monoclinic hafnium oxide, Sr(Hf)–Ta(Hf) pair, charge 0, spin 1/2, about C1 symmetry, nucleus: Hf with 7 O at 2.02 to 2.46 Å, 2.03 Å from the atom with the most spin | HSE06 | net spin on the atom (in its Voronoi cell) -0.016 electrons | net s spin on the atom (in its PAW sphere) -0.001 electrons | net p spin on the atom (in its PAW sphere) -0.001 electrons | net d spin on the atom (in its PAW sphere) -0.015 electrons
4H-silicon carbide (space group #186), Cl(C)–Sc(Si) pair, 4H polytype, charge +1, spin 1/2, on the quasi-cubic site of C and the quasi-cubic site of Si, about Cs symmetry, nucleus: Si with 4 C at 1.87 to 1.90 Å, 3.15 Å from the atom with the most spin, mean of 2 alike | PBEsol on HSE06 geometries | net spin on the atom (in its Voronoi cell) 0.020 electrons